Calculated properties

Formula  Functional  Remark  Result
W monomer on Ru(0001)  transition-state theory on r²SCAN+rVV10  this method missed its lab check on barriers  hopping rate per path in the easiest direction at 25 °C 23 s⁻¹; hopping rate per path in the easiest direction at 100 °C 3700 s⁻¹; hopping rate per path in the easiest direction at 250 °C 1.3e+06 s⁻¹; hopping rate per path in the easiest direction at 400 °C 3.1e+07 s⁻¹
a single Ni adatom on one layer of pseudomorphic Ni on Cu(111)  transition-state theory on RPBE with PBEsol's prefactor  not checked against measurements; the added element's arrangement is assumed; only a scale, as the barrier is under 3 kT  hopping rate per path in the easiest direction at 250 °C 3.5e+11 s⁻¹; hopping rate per path in the easiest direction at 400 °C 5.7e+11 s⁻¹
a single W adatom on W(110) with Mg in a quarter of its top layer  transition-state theory on PBEsol with r²SCAN+rVV10's prefactor  not checked against measurements; the added element's arrangement is assumed  hopping rate per path in the easiest direction at 25 °C 1.5e-35 s⁻¹; hopping rate per path in the easiest direction at 100 °C 5.6e-26 s⁻¹; hopping rate per path in the easiest direction at 250 °C 4.5e-15 s⁻¹; hopping rate per path in the easiest direction at 400 °C 5e-09 s⁻¹
lone Ru adatom on the Sb-alloyed Co(0001) surface, with Sb in 25% of top-layer sites  transition-state theory on RPBE  not checked against measurements; the adatom is metastable, as it's lower once it enters or rearranges the surface; the added element's arrangement is assumed  hopping rate per path in the easiest direction at 25 °C 590000 s⁻¹; hopping rate per path in the easiest direction at 100 °C 1.1e+07 s⁻¹; hopping rate per path in the easiest direction at 250 °C 3.3e+08 s⁻¹; hopping rate per path in the easiest direction at 400 °C 2.2e+09 s⁻¹
lone Ru adatom on the Ir-alloyed Mo(110) surface, with Ir in 25% of top-layer sites  transition-state theory on PBEsol with r²SCAN+rVV10's prefactor  not checked against measurements; the added element's arrangement is assumed  hopping rate per path in the easiest direction at 25 °C 0.0030 s⁻¹; hopping rate per path in the easiest direction at 100 °C 2.9 s⁻¹; hopping rate per path in the easiest direction at 250 °C 7500 s⁻¹; hopping rate per path in the easiest direction at 400 °C 580000 s⁻¹
lone Mo adatom on the Ir-alloyed Ta(110) surface, with Ir in 25% of top-layer sites  transition-state theory on r²SCAN+rVV10  not checked against measurements; the added element's arrangement is assumed  hopping rate per path in the easiest direction at 25 °C 3.6e-14 s⁻¹; hopping rate per path in the easiest direction at 100 °C 6.9e-09 s⁻¹; hopping rate per path in the easiest direction at 250 °C 0.0073 s⁻¹; hopping rate per path in the easiest direction at 400 °C 16 s⁻¹
single Ir adatom on a (1×1) Ir monolayer on Rh(111)  transition-state theory on PBEsol  not checked against measurements; the added element's arrangement is assumed  hopping rate per path in the easiest direction at 25 °C 2.2e+06 s⁻¹; hopping rate per path in the easiest direction at 100 °C 3.6e+07 s⁻¹; hopping rate per path in the easiest direction at 250 °C 8.7e+08 s⁻¹; hopping rate per path in the easiest direction at 400 °C 5.1e+09 s⁻¹
W monomer on Ir(100)  transition-state theory on r²SCAN+rVV10  this method missed its lab check on barriers  hopping rate per path in the easiest direction at 25 °C 9.3e-18 s⁻¹; hopping rate per path in the easiest direction at 100 °C 7.5e-12 s⁻¹; hopping rate per path in the easiest direction at 250 °C 4.1e-05 s⁻¹; hopping rate per path in the easiest direction at 400 °C 0.22 s⁻¹